LDA+U run on La6GaFeO2 (space group Fm-3m) (remark: not the ground state; doubtful: the cell and its end members may not have kept one structure) finished: energy of mixing from La3GaO and La3FeO in the Pm-3m structure = 20.35 meV/atom